{"formula": "AuBiO2", "sg": "P3m1", "xc": "PBE+D3(BJ)", "remark": "doubtful", "CBM effective mass [m0]": 0.69}
{"formula": "zinc-blende GaN", "sg": "F-43m", "case": "+1% biaxial strain in the (110) plane", "measured": "unstrained GaN (zincblende, F-43m): electron mass = 0.15 m_e", "xc": "rev-vdW-DF2", "CBM effective mass [m0]": 0.12}
{"formula": "SnZnS2", "sg": "R3m", "xc": "LDA", "CBM effective mass [m0]": 0.41}
{"formula": "sodium metathioborate", "sg": "R3m", "xc": "PBE", "CBM effective mass [m0]": 0.20}